DFT results

A (110)-oriented slab of In₃Zr₅ (~8 Å thick ({101} of the parent tetragonal lattice)) was studied in HSE12, where its work function Φ equals 4.21 eV.
Within r²SCAN+D3(BJ), Ga₂Zn₆Mg(010) (Immm, orthorhombic) (3.7 Å thick) is found to have a specific surface energy of 1.22 J/m2.
The (100) surface of Al2TeSe4 (I4/m) (11.2 Å film) was studied in HSEsol, where its EA equals 4.69 eV.
Within PET-MAD-S 1.6 (machine-learned potential), a neutral Zn monovacancy (V_{Zn}) (5-fold site) in Ga₄Zn₃MgBa₂ (P-4m2, tetragonal) (30-atom cell, chemical potentials of the pure elements) is found to have a formation energy of 1.16 eV.
F substituting for N (F_{N}) in rock-salt manganese mononitride (1 of 16 replaced) was studied in TM (remark: not the ground state), where its average DOS within approximately ±0.4 eV of the Fermi level equals 0.550 states/eV per atom, its spin polarization near the Fermi level equals 14.20 %, its total spin moment per cell equals 55.44 μ_B and its maximum site-projected spin moment equals 3.442 μ_B.
Au substituting for Mo in beta-MoSi2 (P6222) (1 in 9) was studied in GGA-PBEsol, where its computed occupied-unoccupied gap equals 0.000 eV.
CdGeAs2 (Fdd2) was studied in PET-MAD-S 1.6 (machine-learned potential), where its average volume per atom equals 25.3 Å^3/atom.
In substituting for Sn (In_{Sn}) (site 1 of 3) in Sn₅Te₆ (C2/m, monoclinic) (1 of 15 replaced) was studied in PET-OMAD-S (machine-learned potential) (remark: doubtful: it includes the strain energy of another functional's geometry), where its substitutional energy equals -0.03 eV.
Within PET-OMat-S (machine-learned potential), Ga₈Ni₃CoBa₄ (Cm, monoclinic) is found to have a ΔHf of -0.37 eV/atom.
Sc2PTe2 (R-3m) was studied in r²SCAN+D3(BJ), where its lattice constant a equals 3.789 Å, its c lattice constant equals 30.31 Å, its mass density equals 4.971 g/cm^3, its mean NN distance equals 2.752 Å and its average layer-to-layer distance equals 10.10 Å.
In substituting for Ge (In_{Ge}) (4-fold site) in AlPt₄Sr₂Ge₃ (P-4m2, tetragonal) (1 of 12 replaced) was studied in r²SCAN, where its lattice constant a equals 4.369 Å, its c lattice constant equals 10.38 Å, its mean distance between the dopant and its 4 nearest neighbours equals 2.690 Å and its ΔV/V (per-atom volumes) equals 1.105 %.
A neutral P interstitial (Pᵢ) in Al₄Ga₄P₅As₃ (Pmm2, orthorhombic) (32-atom cell, chemical potentials of the pure elements) was studied in HSE (remark: doubtful: it includes the strain energy of another functional's geometry), where its formation energy equals 3.58 eV.
Within PET-MAD-S 1.6+D3(BJ) (machine-learned potential), the (11-20) surface of InGa3PAs3 (R3m) (6.1 Å film) is found to have a specific surface energy of 0.82 J/m2.
Mo₅B₂P (I4/mcm, tetragonal) was studied in HSE, where its average DOS within approximately ±0.4 eV of the Fermi level equals 0.512 states/eV per atom.
Within GAM, Sc₂AsPO₈ (Amm2, orthorhombic) is found to have an average volume per atom of 12.8 Å^3/atom.
Within LDA, Al₃GaInSb₅(010) (Cm, monoclinic) (8.8 Å thick) (remark: doubtful: it includes the strain energy of another functional's geometry) is found to have a specific surface energy of 0.68 J/m2.